First-principles data

When a surface Ni atom (bonded to 5 Si, and to 2 C of the adsorbate; 0.2 Å above the adsorbate-free surface's top heavy atom) beside reacted MgCp2 (split into C5H5Mg (on Ni) and C5H5 (on Ni and Si)) on clean NiSi(010) slab (Miller indices referred to the Pnma cell with b shortest) (θ = 0.89 nm⁻²) is calculated with r²SCAN ΔSCF on r²SCAN+rVV10 geometries (remark: its lab check passed, but had no case like this; the thin slab distorts; the surface is metastable, as it has a lower form; other products may be lower), the ΔEB(Ni 2p3/2) relative to the substrate line is -0.92 eV, the Ni 2p3/2 core-level shift excluding final-state screening, relative to the same line of the substrate is -0.65 eV and the final-state component of the Ni 2p3/2 CLS (referenced to the substrate line) is -0.27 eV.